DFT results

PtRuSb6 in C2/m; r2SCAN+rVV10; average Bader charge of Ru: -0.49 e; average Bader charge of Pt: -0.91 e; average Bader charge of Sb: 0.23 e
TiTaWIr in F-43m; DFT (r2SCAN); unscreened Drude plasma frequency ħω_p: 3.29 eV; lowest plasmon energy: 16.21 eV; percentage of solar radiation absorbed by an opaque slab: 38 %; daylight transmittance of a 10 nm film: 10 %; mean imaginary dielectric constant ε₂ due to interband transitions at wavelengths of 800 to 2500 nm: 41
Ba4N2ICl in R-3m; r2SCAN+rVV10; cell volume per atom: 29.2 Å3/atom
Sr2HoNbO6 in P21/c; DFT (r2SCAN); bulk-to-shear modulus ratio: 1.88; longitudinal sound velocity vL: 6.41 km s⁻¹; sound velocity vT (shear mode): 3.58 km s⁻¹; average speed of sound: 3.98 km s⁻¹; Debye characteristic temperature: 492 K; κL,min: 1.3 W/(m K)
NiTi3Hf3Sb2 in P-62m; DFT (r2SCAN); cell volume per atom: 19.2 Å3/atom
Al3AuCa3Si2 in P-62m; DFT (r2SCAN); shear modulus of elasticity: 60.5 GPa; Young's modulus: 143 GPa; Poisson's ratio σ: 0.18; calculated density: 4.13 g cm⁻³; incompressibility K: 73.4 GPa; universal anisotropy: 0.11
Bi2RuHf6 in P-62m; DFT (r2SCAN) (remark: metallic, and in good metals electrons carry most of the heat); bulk-to-shear modulus ratio: 2.13; longitudinal sound velocity vL: 3.85 km s⁻¹; sound velocity vT (shear mode): 2.07 km s⁻¹; average speed of sound: 2.31 km s⁻¹; Debye characteristic temperature: 246 K; κL,min: 0.57 W/(m K)
Zn2PdSrGe in Imm2; DFT (r2SCAN); Sr 4d PDOS at EF (states/eV/Sr atom): 0.53; Pd 4d PDOS at EF (states/eV/Pd atom): 0.28; Zn 3d PDOS at EF (states/eV/Zn atom): 0.011; Ge 4s PDOS at EF (states/eV/Ge atom): 0.042; Ge 4p PDOS at EF (states/eV/Ge atom): 0.60